{"compound": "zinc-blende BP", "space_group": "F-43m", "system": "vacancy on P's site, charge +1", "method": "DFT-r2SCAN", "remark": "a lower structure may have been missed; this charge state may not be the stable one", "vacancy–B distance (4 nearest B atoms) [Å]": 2.12}
{"compound": "c-boron monoarsenide", "system": "As vacancy, charge +1", "method": "DFT-HSE06", "remark": "from a small supercell, whose images affect the defect strongly; a lower structure may have been missed; this charge state may not be the stable one", "vacancy–B distance (4 nearest B atoms) [Å]": 2.21}